{"formula": "Ga₅AlNP₅", "sg": "Pm", "case": "In atom occupying a Ga lattice site (In(Ga)) (site 4 of 5), 1 of 10 replaced", "xc": "AM05", "remark": "doubtful: it includes the strain energy of another functional's geometry", "substitution energy E_sub [eV]": 0.61}
{"formula": "ThCdNAs", "sg": "R-3m", "case": "S atom occupying a N lattice site (S(N)), 1 of 8 replaced", "xc": "HSE06 hybrid DFT", "remark": "doubtful: it includes the strain energy of another functional's geometry", "substitution energy E_sub [eV]": 0.23}
{"formula": "SrCoO2Br", "sg": "Cmcm", "case": "Te substituting for Br, 1 in 6", "xc": "HSE06 hybrid DFT", "remark": "doubtful: it includes the strain energy of another functional's geometry", "substitution energy E_sub [eV]": 3.39}
{"formula": "BaAu₂GaAl intermetallic", "sg": "Cmme", "case": "Cd atom occupying an Au lattice site (Cd(Au)) (4-fold site), 1 of 12 replaced", "xc": "r2SCAN meta-GGA", "substitution energy E_sub [eV]": 0.92}